the reaction of adsorbed SiF with adsorbed H to give adsorbed HF and adsorbed Si on the Si-terminated (111) surface of NiSi$_2$ was studied in harmonic transition-state theory on r²SCAN+rVV10//rev-vdW-DF2 (remark: the same calculation in rev-vdW-DF2 missed its lab check on barriers), where its log10 of the forward rate constant in s⁻¹ (200 °C, per site at unit coverages) equals -8.2, its log10 of the forward rate constant in s⁻¹ (300 °C, per site at unit coverages) equals -4.5, its log10 of the forward rate constant in s⁻¹ (400 °C, per site at unit coverages) equals -1.9 and its log10 of the backward rate constant in s⁻¹ (300 °C, per site at unit coverages) equals 5.3.
Within harmonic transition-state theory on r²SCAN+rVV10//rev-vdW-DF2, the dissociation of Mo(NH3)(CO)3* into Mo(CO)3* and NH3* on Mo/N-terminated β-Mo2N(001) (remark: the same calculation in rev-vdW-DF2 missed its lab check on barriers) is found to have a log10 of the forward rate constant in s⁻¹ (200 °C) of 4.2, a log10 of the forward rate constant in s⁻¹ (300 °C) of 6.0 and a log10 of the forward rate constant in s⁻¹ (400 °C) of 7.2.
Within harmonic transition-state theory on r²SCAN+rVV10//rev-vdW-DF2, the transfer of one C atom from CH$_2$C* to the Si/Ti-terminated C54-TiSi$_2$(131) surface (axes a < b < c) to give CH$_2$* and C* (remark: the same calculation in rev-vdW-DF2 missed its lab check on barriers) is found to have a log10 of the forward rate constant in s⁻¹ (200 °C) of -4.4, a log10 of the forward rate constant in s⁻¹ (300 °C) of -1.3 and a log10 of the forward rate constant in s⁻¹ (400 °C) of 0.9.
Br atom transfer from adsorbed SiBr$_2$Cl to the Si-terminated (112) surface of tetragonal MoSi$_2$, leaving SiBrCl* was studied in harmonic transition-state theory on RPBE//rev-vdW-DF2, where its log10 of the forward rate constant in s⁻¹ (200 °C) equals 7.7, its log10 of the forward rate constant in s⁻¹ (300 °C) equals 8.5, its log10 of the forward rate constant in s⁻¹ (400 °C) equals 9.1 and its log10 of the backward rate constant in s⁻¹ (300 °C, per site at unit coverages) equals 6.4.
Within harmonic transition-state theory on RPBE//rev-vdW-DF2, the reaction CCHCHCCHC(C)O* → CCHCHCCHCO* + C* on Rh(211) is found to have a log10 of the forward rate constant in s⁻¹ (200 °C) of 5.6, a log10 of the forward rate constant in s⁻¹ (300 °C) of 7.0, a log10 of the forward rate constant in s⁻¹ (400 °C) of 8.0 and a log10 of the backward rate constant in s⁻¹ (300 °C, per site at unit coverages) of 0.6.
Within harmonic transition-state theory on RPBE//rev-vdW-DF2, the surface reaction cyclo[C(CH$_2$CH$_3$)CH$_2$CH$_2$CH$_2$CH$_2$](ads) → cyclo[C(CH$_2$CH$_3$)CH$_2$CH$_2$CH$_2$CH](ads) + H(ads) on Ru(0001) (remark: the saddle is mainly another motion than the bond's breaking) is found to have a log10 of the forward rate constant in s⁻¹ (200 °C) of 11.7, a log10 of the forward rate constant in s⁻¹ (300 °C) of 12.0, a log10 of the forward rate constant in s⁻¹ (400 °C) of 12.1 and a log10 of the backward rate constant in s⁻¹ (300 °C, per site at unit coverages) of 4.9.
Within harmonic transition-state theory on r²SCAN+rVV10//rev-vdW-DF2, the reaction Mo((CH3)3CN)(N(CH3)2)2* → Mo(N(CH3)2)2* + (CH3)3CN* on Mo(110) (remark: the same calculation in rev-vdW-DF2 missed its lab check on barriers; the saddle has no imaginary mode on a rigid slab) is found to have a log10 of the forward rate constant in s⁻¹ (200 °C) of 5.5, a log10 of the forward rate constant in s⁻¹ (300 °C) of 6.7, a log10 of the forward rate constant in s⁻¹ (400 °C) of 7.6 and a log10 of the backward rate constant in s⁻¹ (300 °C, per site at unit coverages) of -3.2.
surface decomposition of CH$_3$C(CH$_2$)CH$_3$* to CH$_3$C(CH)CH$_3$* + H* on the Al termination of Al$_3$Ti(110) was studied in harmonic transition-state theory on r²SCAN+rVV10//rev-vdW-DF2 (remark: the same calculation in rev-vdW-DF2 missed its lab check on barriers; the surface itself rearranges), where its log10 of the forward rate constant in s⁻¹ (200 °C) equals 0.1, its log10 of the forward rate constant in s⁻¹ (300 °C) equals 2.0, its log10 of the forward rate constant in s⁻¹ (400 °C) equals 3.3, its log10 of the backward rate constant in s⁻¹ (300 °C, per site at unit coverages) equals 2.7 and its log10 of the reaction probability per collision from the gas (300 °C) equals -9.3.
the surface reaction SiH$_3$Cl_ads → SiH$_2$Cl_ads + H_ads on NiSi(111), Ni/Si termination was studied in harmonic transition-state theory on optB88-vdW//rev-vdW-DF2 (remark: the same calculation in rev-vdW-DF2 missed its lab check on barriers; the saddle is mainly another motion than the bond's breaking), where its log10 of the forward rate constant in s⁻¹ (200 °C) equals 9.3, its log10 of the forward rate constant in s⁻¹ (300 °C) equals 9.6, its log10 of the forward rate constant in s⁻¹ (400 °C) equals 9.9, its log10 of the backward rate constant in s⁻¹ (300 °C, per site at unit coverages) equals -0.2 and its log10 of the reaction probability per collision from the gas (300 °C) equals -1.9.
Within harmonic transition-state theory on r²SCAN+rVV10//rev-vdW-DF2, the reaction Hacac* → acac* + H* on Co/Si-terminated CoSi(100) (Hacac: acetylacetone (enol), acac: acetylacetonate) (remark: the same calculation in rev-vdW-DF2 missed its lab check on barriers; the slab's lower magnetic state isn't used) is found to have a log10 of the forward rate constant in s⁻¹ (200 °C) of 7.6, a log10 of the forward rate constant in s⁻¹ (300 °C) of 8.7, a log10 of the forward rate constant in s⁻¹ (400 °C) of 9.4, a log10 of the backward rate constant in s⁻¹ (300 °C, per site at unit coverages) of 4.1 and a log10 of the reaction probability per collision from the gas (300 °C) of 0.0.
Within harmonic transition-state theory on rev-vdW-DF2, ring opening of adsorbed cyclo[C(CH3)(NCH3)N(CH3)SiH] to SiHC(CH3)(NCH3)2* on Ir(111) (remark: this method missed its lab check on barriers; a bond is so stretched that an adsorbate may be little more than its pieces; only an estimate, as no saddle converged; a reactant or product has no intact minimum; further bonds break past the saddle) is found to have a log10 of the forward rate constant in s⁻¹ (200 °C) of -1.0, a log10 of the forward rate constant in s⁻¹ (300 °C) of 1.2 and a log10 of the forward rate constant in s⁻¹ (400 °C) of 2.7.
the elementary step AlHCl$_2$* + * → AlHCl* + Cl* on Ni(111) was studied in harmonic transition-state theory on rev-vdW-DF2 (remark: this method missed its lab check on barriers; DFT didn't follow the whole path), where its log10 of the forward rate constant in s⁻¹ (200 °C) equals 12.2, its log10 of the forward rate constant in s⁻¹ (300 °C) equals 12.2, its log10 of the forward rate constant in s⁻¹ (400 °C) equals 12.2, its log10 of the backward rate constant in s⁻¹ (300 °C, per site at unit coverages) equals 10.6 and its log10 of the reaction probability per collision from the gas (300 °C) equals 0.0.
the reaction AlH2(acac)* → AlH(acac)* + H* on Al/Ni-terminated NiAl(110) (acac: acetylacetonate) was studied in harmonic transition-state theory on RPBE//rev-vdW-DF2, where its log10 of the forward rate constant in s⁻¹ (200 °C) equals 12.5, its log10 of the forward rate constant in s⁻¹ (300 °C) equals 12.7, its log10 of the forward rate constant in s⁻¹ (400 °C) equals 12.8, its log10 of the backward rate constant in s⁻¹ (300 °C, per site at unit coverages) equals 11.6 and its log10 of the reaction probability per collision from the gas (300 °C) equals 0.0.
the reaction of Al(CH$_3$CH(CH$_2$)CH$_3$)2* with TaF$_5$* to form Al(CH$_3$CH(CH$_2$)CH$_3$)2F* and TaF$_4$* on Al-terminated Al$_3$Ta(110) was studied in harmonic transition-state theory on r²SCAN+rVV10//rev-vdW-DF2 (remark: the same calculation in rev-vdW-DF2 missed its lab check on barriers), where its log10 of the forward rate constant in s⁻¹ (200 °C, per site at unit coverages) equals 12.9, its log10 of the forward rate constant in s⁻¹ (300 °C, per site at unit coverages) equals 12.8, its log10 of the forward rate constant in s⁻¹ (400 °C, per site at unit coverages) equals 12.8 and its log10 of the backward rate constant in s⁻¹ (300 °C, per site at unit coverages) equals 5.6.
Within harmonic transition-state theory on r²SCAN+rVV10//rev-vdW-DF2, Cu–P(CH$_3$)$_3$ bond cleavage in adsorbed Cu(P(CH$_3$)$_3$) on Cu(111), with both fragments staying adsorbed (remark: the same calculation in rev-vdW-DF2 missed its lab check on barriers) is found to have a log10 of the forward rate constant in s⁻¹ (200 °C) of 5.8, a log10 of the forward rate constant in s⁻¹ (300 °C) of 6.9, a log10 of the forward rate constant in s⁻¹ (400 °C) of 7.7 and a log10 of the backward rate constant in s⁻¹ (300 °C, per site at unit coverages) of 8.4.
Within harmonic transition-state theory on rev-vdW-DF2, the reaction CH$_2$CNH(a) → CH$_2$CN(a) + H(a) on IrSi(011), Si termination, b < a < c axis convention (remark: this method missed its lab check on barriers) is found to have a log10 of the forward rate constant in s⁻¹ (200 °C) of -1.3, a log10 of the forward rate constant in s⁻¹ (300 °C) of 1.2, a log10 of the forward rate constant in s⁻¹ (400 °C) of 3.0, a log10 of the backward rate constant in s⁻¹ (300 °C, per site at unit coverages) of 2.7 and a log10 of the reaction probability per collision from the gas (300 °C) of 0.0.